At the LDA level, BaVS3 (space group Pm-3m, #221) (remark: doubtful) shows a maximum spin magnetic moment on a single atom of 0.305 μB. At the r²SCAN level, ZrNiCuSi2 (space group I-4m2, #119) shows a C33 of 288.9 GPa, a C44 of 106.8 GPa, an isotropic Poisson ratio (VRH) of 0.270, a polycrystalline P-wave velocity of 6.767 km/s, a transverse acoustic velocity vT in polycrystalline form of 3.799 km/s and a Debye characteristic temperature from elastic data of 524.0 K. According to r2SCAN+rVV10, W2Mo2SSe7 (space group P3m1, #156) ((0001) biaxial strain, ε = +1%) has an average volume per atom of 21 Å³ per atom. At the r²SCAN level, Ru2NiAl2 (space group I4mm, #107) shows a unit-cell parameter a of 2.956 Å, a c-axis lattice parameter of 14.65 Å, a D_calc of 8.170 g/cm3 and an avg. NN distance rNN of 2.535 Å. At the HSE level, CaLa3Au2Si2 (space group P1, #1) (remark: doubtful: it includes the strain energy of another functional's geometry) shows a formation energy per atom of -0.7 eV atom⁻¹. According to HSE06+D3(BJ), NbS2 (space group R-3m, #166) (-3% [11-20] uniaxial strain) has an average volume per atom of 18 Å³ per atom. According to r²SCAN, Cu2InAlO4 (space group P2/m, #10) ((100) biaxial strain, ε = -0.5%) has a unit-cell parameter a of 5.417 Å, a cell length b of 3.043 Å, a c-axis lattice parameter of 5.959 Å, a D_calc of 5.897 g/cm3, an avg. NN distance rNN of 1.889 Å and a shortest O nearest-neighbour distance of 1.839 Å. According to GGA-PBEsol, LaBiGeN2O2 (space group P3m1, #156) (remark: without LO-TO splitting) has a highest Γ-point phonon frequency of 952 cm⁻¹. According to GGA-PBEsol, AlInB8P6Sb4 (space group Pm) (-2% uniaxial strain along [010]) has an average volume per atom of 16 Å³ per atom. According to HSE, Ge2HgS2Te (space group P-3m1) (at 3 GPa) (remark: doubtful) has a theoretical smallest direct gap of 1.149 eV. At the GGA-PBEsol level, MgHf4N5 (space group Immm, #71) shows a theoretical electronic band gap of 0.0 eV. According to HSE06+D3, CTe2 (space group Pbcn, #60) has a unit-cell parameter a of 6.614 Å, a cell length b of 8.608 Å, a c-axis lattice parameter of 8.159 Å, a D_calc of 3.821 g/cm3, an avg. NN distance rNN of 1.896 Å and a shortest Te nearest-neighbour distance of 1.896 Å. According to r2SCAN-L, W4BC (space group P2/c, #13) has a theoretical electronic band gap of 0.0 eV. According to r2SCAN+rVV10, WTiTe4 (space group Cm, #8) has a formation energy per atom of -0.3 eV atom⁻¹. According to SevenNet-l3i5 (machine-learned potential), Ag2BiAsSe4 (space group Imma) has a bulk modulus B0 of 61 GPa. According to r2SCAN+rVV10, NbSn2S2Se4 (space group C2/m, #12) has a density of states within about 0.2 eV of the Fermi energy of 0.203 states/eV per atom.